Computed values

According to ωB97M-V//r²SCAN+rVV10, the reaction Ga* + 3 F* + NH3(g) → Ga vacancy + GaF3(NH3)(g) at a top Ga atom (originally bonded to 5 F) on amorphous GaF3 (1.39 nm² cell) (remark: not checked against measurements; one site of one small amorphous model) has an overall reaction energy per atom removed of 1.32 eV. At the HISS level, substitutional Hf on an In site near the amorphous HfO₂/amorphous In₂O₃ interface (4.1 Å into the amorphous In2O3 from interface 1, at a site bonded to 6 O, Fermi level at the VBM of amorphous In2O3, against hcp Hf and tetragonal In) (remark: one site in one model; a hybrid's energy for a metal is a doubtful reference; not checked against measurements) shows a formation energy (charge +1) of -8.92 eV.